r2SCAN+rVV10 gives KNaTe (P4/nmm) a proportion of the positive part of the thermal expansion coefficient α at 300 K cancelled by phonons with Grüneisen parameter γ < 0, from the r2SCAN functional of 0.0 % and a (∂T/∂P)_S at 300 K (r2SCAN+vdW) of 22.1 K/GPa.
r2SCAN gives K3Sm(BO3)2 (Pnma) a proportion of the positive part of the thermal expansion coefficient α at 300 K cancelled by phonons with Grüneisen parameter γ < 0, from the r2SCAN functional of 0.0 % and a minimum axial CTE at 300 K (r2SCAN) of -5.7 10⁻⁶/K.